DFT results

DFT-r2SCAN gives tetragonal BaRuZnGa$_2$ (P4/mmm) an absorption of a small sphere in water (400 to 700 nm) of 9.6 μm²/μm³ and an absorption of a small sphere in water (700 to 1350 nm) of 2.4 μm²/μm³.